DFT results

According to r²SCAN+rVV10, the perovskite phase of KTaO3 ((111) film at +2% biaxial strain, space group Cm) (remark: not checked against measurements) has a mean bond length of K of 2.837 Å, a shortest bond of K of 2.775 Å, an effective coordination number of K of 11.9, a largest displacement of K from its ideal site of 0.05 Å, a mean bond length of Ta of 2.003 Å and a shortest bond of Ta of 1.951 Å.